First-principles data

We ran r²SCAN+rVV10 on the reaction Hf(NMe2)4 → HfC8H24N4(H)* (in which the surface's O-H bond parts, with what it took from the surface in brackets; Hf(NMe2)4 = tetrakis(dimethylamido)hafnium) at a full inhibitor layer of 2,2,6,6-tetramethyl-3,5-heptanedione (enol) (bound by Hthd + OH* → C11H19O2* + H2O; 1.7 per nm²) on amorphous HfO$_2$ film surface with an areal OH density of 6.7/nm² (simulation cell cross-section 1.19 nm²) (remark: one patch of a glass that a learned potential made) and found that its d(N–H) of the reacting pair at the TS is 1.25 Å and its d(O–H) of the reacting pair at the TS is 1.29 Å.